Simulation summary

1. Al(C2H5)3Cl/IrAl(110) with mixed Al/Ir termination: r2SCAN+rVV10//rev-vdW-DF2 (remark: the same calculation in rev-vdW-DF2 missed its lab check; a bond is so stretched that an adsorbate may be little more than its pieces; some starts fell apart, so it may be short-lived) ΔE_f [Al(s), CH4(g), HCl(g), H2(g) reference] 1.53 eV
2. Sc(cyclo[C(CH2)CHCHCHCH])(MeCp) adsorbed on Al/Sc-terminated Al3Sc(111): RPBE//rev-vdW-DF2 (remark: the same calculation in rev-vdW-DF2 missed its lab check) formation energy referenced to solid Sc and gas-phase CH4 and H2 12.73 eV
3. F on O's site in amorphous In-Ga-Zn oxide (In:Ga:Zn = 1:2:1), at an O site originally bonded to Zn at 1.99 Å, In at 2.16 Å, Ga at 2.18 Å, In at 2.23 Å, Fermi level at the conduction band minimum, against ½F2 and ½O2: hybrid DFT (HSE06) (remark: a learned potential made the glass; not checked against measurements; one site in one model; includes a lasting rearrangement of the glass) E^f (q = -1) -0.08 eV
4. atomic B adsorbed on Si-terminated C54-TiSi2(111): rev-vdW-DF2 (remark: this method missed its lab check; the surface itself rearranges) E_f (vs. BH3(g), H2(g)) -0.73 eV
5. SiClI adsorbed on Ru/Si-terminated CsCl-type RuSi(110): rev-vdW-DF2 (remark: this method missed its lab check) formation energy relative to HCl(g), SiH4(g), HI(g) and H2(g) -2.76 eV
6. CC(O)CC(C)O adsorbed on Mo(321): rev-vdW-DF2 (remark: this method missed its lab check) formation energy relative to CH4(g), H2O(g) and H2(g) 4.35 eV
7. CHC(O)CH2O adsorbed on the Cu (111) facet: RPBE//rev-vdW-DF2 (remark: the same calculation in rev-vdW-DF2 missed its lab check) formation energy relative to CH4(g), H2O(g) and H2(g) 6.84 eV
8. an O vacancy near the interface of amorphous HfO2 on amorphous InGaZn4O7, 5.1 Å into the amorphous InGaZn4O7 from interface 2, at a site bonded to 2 Ga + 2 Zn, Fermi level at the VBM of amorphous InGaZn4O7, against O2 molecules: HISS (remark: one site in one model; not checked against measurements) defect formation energy E_f for q = 0 4.55 eV
9. Cl on O's site in amorphous InGaZnO4, at an O site originally bonded to Ga at 1.89 Å, Ga at 1.89 Å, In at 2.20 Å, Fermi level at the conduction band minimum, against ½Cl2 and ½O2: HISS (remark: a learned potential made the glass; not checked against measurements; one site in one model) E^f (q = +1) 2.67 eV, E^f (q = -1) 3.64 eV
10. Cl interstitial in amorphous Ga-Zn-O (Ga:Zn = 1:5), site optimized at q = -1 to chloride, Cl bound to Zn neighbors at 2.33 Å, 2.46 Å and 2.58 Å, ε_F at the CBM, Cl chemical potential from ½Cl2: DD-PBE0 (remark: a learned potential made the glass; not checked against measurements; one site in one model; includes a lasting rearrangement of the glass) E^f (q = -1) -1.57 eV
11. hydrogen interstitial in a-In2O3, mean over 3 sites with 3 In around the site, Fermi level at the conduction band minimum, against ½H2: hybrid DFT (HSE06) (remark: a learned potential made the glass; not checked against measurements) E_f (q = -1, hydride only at q = -1) 1.59 eV
12. a C vacancy near the interface of SiO2 on 4H-SiC(11-20), 0.8 Å into the 4H-SiC from interface 2, at a site bonded to 1 O + 3 Si, Fermi level at the VBM of 4H-SiC, against graphite: HISS (remark: one site in one model; not converged with the cell's size; an unsure charge correction; not checked against measurements) defect formation energy E_f for q = -4 13.42 eV
13. one added water molecule (whole or as two hydroxyls) in amorphous In-Zn oxide (In:Zn = 5:1), at a site beside a void where it rests at charge 0 as two hydroxyls, with O bonded to Zn at 2.00 Å, In at 2.27 Å, In at 2.28 Å, and O bonded to Zn at 2.10 Å, In at 2.20 Å, In at 2.22 Å, Fermi level at the conduction band minimum, against water vapour: HISS (remark: a learned potential made the glass; not checked against measurements, and a related check on crystals missed; without dispersion; one site in one model) E^f (q = 0) -1.59 eV
14. CNHC adsorbed on Ni(111): rev-vdW-DF2 (remark: this method missed its lab check) formation energy relative to CH4(g), NH3(g) and H2(g) 4.14 eV
15. IrO(EtCp) adsorbed on Ir(111): RPBE//rev-vdW-DF2 (remark: the same calculation in rev-vdW-DF2 missed its lab check) ΔE_f [Ir(s), CH4(g), H2O(g), H2(g) reference] 9.16 eV
16. adsorbed cyclo[C(CH2CH3)(SiH)CHCHCHCH] on the Ni-terminated δ-Ni2Si(100) surface (axes b < a < c): optB88-vdW//rev-vdW-DF2 (remark: the same calculation in rev-vdW-DF2 missed its lab check) formation energy relative to CH4(g), SiH4(g) and H2(g) 4.81 eV
17. Hf(HCl)NCl2/HfN(100) with mixed Hf/N termination: r2SCAN+rVV10//rev-vdW-DF2 (remark: the same calculation in rev-vdW-DF2 missed its lab check) ΔE_f [Hf(s), HCl(g), NH3(g), H2(g) reference] -6.61 eV
18. Cl-doped amorphous In-Zn-O (one Cl_O, In:Zn = 1:2), O site originally coordinated by Zn (1.88 Å) and two In (2.03, 2.05 Å), E_F at the CBM, referenced to ½Cl2 and ½O2: HISS (remark: a learned potential made the glass; not checked against measurements; one site in one model; the ion has left its site, so it's more like an interstitial near a neutral vacancy; includes a lasting rearrangement of the glass) E^f (q = -1) 2.35 eV
19. fluorine substituting for oxygen in amorphous indium gallium zinc oxide (In:Ga:Zn = 1:3:2), O site originally coordinated by Ga (1.87 Å) and two In (2.07, 2.07 Å), E_F at the CBM, referenced to ½F2 and ½O2: DFT (r2SCAN) (remark: a learned potential made the glass; not checked against measurements; one site in one model) E^f (q = +1) -0.83 eV
20. amorphous indium gallium zinc oxide (In:Ga:Zn = 3:2:1 in atomic ratio) with interstitial oxygen, at a site where it rests at charge 0 as a peroxide ion, with O bonded to Ga at 1.97 Å, Ga at 2.02 Å, Zn at 2.15 Å, and O bonded to In at 2.18 Å, Zn at 2.24 Å, Fermi level at the conduction band minimum, against ½O2: HISS (remark: a learned potential made the glass; not checked against measurements, and a related check on crystals missed; a single hole may be bound too weakly; one site in one model) E^f (q = -1) 0.25 eV
21. COOH/CoAl(110) with mixed Al/Co termination: r2SCAN+rVV10//rev-vdW-DF2 (remark: the same calculation in rev-vdW-DF2 missed its lab check; the slab's lower magnetic state isn't used) formation energy relative to H2O(g), CH4(g) and H2(g) 0.87 eV
22. TiHF3 adsorbed on Al-terminated γ-TiAl(110): r2SCAN+rVV10//rev-vdW-DF2 (remark: the same calculation in rev-vdW-DF2 missed its lab check; the slab's lower magnetic state isn't used) formation energy referenced to solid Ti and gas-phase HF and H2 -7.08 eV
23. amorphous indium gallium zinc oxide (In:Ga:Zn = 5:1:3 in atomic ratio) with interstitial fluorine, site occupied as fluoride at defect charge -1, In cations 2.23, 2.27 and 2.32 Å from F, electron chemical potential at the CBM, ½F2 reference state: HSE06 (relaxed in HSE06) (remark: a learned potential made the glass; not checked against measurements; one site in one model) E^f (q = -1) -2.42 eV
24. O interstitial near the amorphous HfO2/amorphous SiO2 interface, 2.2 Å into the amorphous SiO2 from interface 2, bonded to 1 O + 1 Si at charge 0, bonded to 1 Hf + 1 Si at charge -2, Fermi level at the VBM of amorphous HfO2, against O2 molecules: DFT (r2SCAN) (remark: one site in one model; not checked against measurements) defect formation energy E_f for q = 0 0.89 eV
25. AlCl3F/RhAl(110) with mixed Al/Rh termination: r2SCAN+rVV10//rev-vdW-DF2 (remark: the same calculation in rev-vdW-DF2 missed its lab check; some starts fell apart, so it may be short-lived) ΔE_f [Al(s), HCl(g), HF(g), H2(g) reference] -6.79 eV
26. adsorbed Ta(CH3) on Al-terminated Al3Ta(110): r2SCAN+rVV10//rev-vdW-DF2 (remark: the same calculation in rev-vdW-DF2 missed its lab check) formation energy referenced to solid Ta and gas-phase CH4 and H2 2.16 eV
27. O2 interstitial in amorphous In-Zn oxide with a cation ratio of In:Zn = 2:1, at a site beside a void where it rests at charge 0 as a triplet O2 molecule, with O bonded to Zn at 2.20 Å, and O bonded to Zn at 2.22 Å, Fermi level at the conduction band minimum, against O2 gas: hybrid DFT (HSE06) (remark: a learned potential made the glass; not checked against measurements, and a related check on crystals missed; without dispersion; one site in one model; includes a lasting rearrangement of the glass) E^f (q = -1) 0.67 eV
28. cyclo[CH2CH2CH2CH2CH] adsorbed on Al/Ni-terminated NiAl(110): rev-vdW-DF2 (remark: this method missed its lab check) E_f (vs. CH4(g), H2(g)) 4.05 eV
29. MoHCp adsorbed on Si-terminated tetragonal MoSi2(112): r2SCAN+rVV10//rev-vdW-DF2 (remark: the same calculation in rev-vdW-DF2 missed its lab check) formation energy referenced to solid Mo and gas-phase CH4 and H2 4.11 eV
30. CCHCHCC adsorbed on the (010) surface of ScSi with mixed Sc/Si termination (lattice parameters c < a < b): rev-vdW-DF2 (remark: this method missed its lab check) E_f (vs. CH4(g), H2(g)) 6.77 eV
31. CH2CHCH2 adsorbed on the Co (0001) facet: optB88-vdW//rev-vdW-DF2 (remark: the same calculation in rev-vdW-DF2 missed its lab check) E_f (vs. CH4(g), H2(g)) 2.03 eV
32. adsorbed SiI2CH2CHCH2 on Si-terminated NiSi2(111): r2SCAN+rVV10//rev-vdW-DF2 (remark: the same calculation in rev-vdW-DF2 missed its lab check) formation energy relative to CH4(g), SiH4(g), HI(g) and H2(g) -0.17 eV